First-principles data

compound & space group & functional & hole mass (along c) [m_e] & hole mass (along b) [m_e] \\
\hline
SrTeO$_3$ & C2, #5 & r2SCAN & 8.6 & 29 \\